{"compound": "rhombohedral Na3PbIn3I8", "space_group": "R-3m, rhombohedral", "method": "r2SCAN+rVV10", "energy above hull [meV/atom]": 39, "cohesive energy [eV/atom]": 2.64, "density [g/cm³]": 4.64, "formation energy with spin-orbit coupling [eV/atom]": -0.875}
{"compound": "orthorhombic Au2In2Sn", "space_group": "Cmcm, orthorhombic", "method": "r2SCAN meta-GGA", "plasma frequency [eV]": 5.81, "rms Fermi velocity [×10⁵ m/s]": 9.63, "resistivity times mean free path [×10⁻¹⁶ Ω m²]": 14.6, "lowest plasma frequency [eV]": 4.38, "highest plasma frequency [eV]": 6.66, "resistivity times mean free path along best axis [×10⁻¹⁶ Ω m²]": 11.4}